| crystal | symmetry | theory | one-dimensional rms displacement of Cd atoms at 298 K [Å] | one-dimensional rms displacement of Zn atoms at 298 K [Å] | one-dimensional rms displacement of O atoms at 298 K [Å] |
|---|---|---|---|---|---|
| CdZnO2 | P3m1 | DFT (r2SCAN) | 0.112 | 0.097 | 0.102 |